compound; case; theory; remark; E_des of the etch product [eV]
CdF2(111); reaction CdI* + F* → Cd vacancy + CdFI(g) at a top Cd atom (originally bonded to 7 F), 1.50 nm² cell; ωB97M-V//r2SCAN+rVV10; not checked against measurements; 4.59
(100) surface of HfF₄ with one extra HfF₄ unit; reaction Hf(OCH3)4* → Hf(OCH3)4(g) at the added Hf atom (originally bonded to 6 F), 1.52 nm² cell; RPBE//r2SCAN+rVV10; not checked against measurements; -0.67
surface site with coordination number 5 on α-AlF₃(011̄2); reaction Al(dmae)* + 2 F* → Al vacancy + AlF2(dmae)(g) (dmae = 2-dimethylaminoethoxide) at a top Al atom (originally bonded to 5 F), 1.92 nm² cell; RPBE//r2SCAN+rVV10; not checked against measurements; 2.19
CuCl(110) slab; reaction Cu(PMe3)* + Cl* → Cu vacancy + CuCl(PMe3)(g) at a top Cu atom (originally bonded to 3 Cl), 1.60 nm² cell; rev-vdW-DF2//r2SCAN+rVV10; "not checked against measurements; the whole slab distorted, so it may not be the real surface"; 1.65
LaCl₃(101̄0) slab; reaction La(tfac)2* + Cl* → La vacancy + LaCl(tfac)2(g) (tfac = trifluoroacetylacetonate) at a top La atom (originally bonded to 8 Cl), 1.96 nm² cell; HSE06-D3(BJ)//r2SCAN+rVV10; not checked against measurements; 4.44
SnF₄(001) slab; reaction Sn(dmae)* + 3 F* → Sn vacancy + SnF3(dmae)(g) (dmae = 2-dimethylaminoethoxide) at a top Sn atom (originally bonded to 6 F), 1.65 nm² cell; HSE06-D3(BJ)//r2SCAN+rVV10; not checked against measurements; 4.42
fivefold site of ScF₃(100); reaction Sc(THF)* + 3 F* → Sc vacancy + ScF3(THF)(g) at a top Sc atom (originally bonded to 5 F), 1.62 nm² cell; ωB97M-V//r2SCAN+rVV10; "not checked against measurements; includes a rearrangement of the surface; the vacancy's form may be peculiar to r2SCAN+rVV10"; 5.81
fluorinated (1̄11)-oriented slab of monoclinic ZrO₂ with 18.0 × 10¹⁴ fluorine atoms per cm²; "reaction Zr(tfac)4* → Zr vacancy + Zr(tfac)4(g) (tfac = trifluoroacetylacetonate) at a top Zr atom (originally bonded to 6 F; already out on the surface, 6.4 Å from its lattice site), in a rebuilt form of the surface, 1.33 nm² cell"; RPBE//r2SCAN+rVV10; "not checked against measurements; a state may be metastable; crowded by its periodic images; includes a rearrangement of the surface; the surface has many rebuilt forms, and lower ones may exist; the surface is metastable, as it has a lower form"; -1.33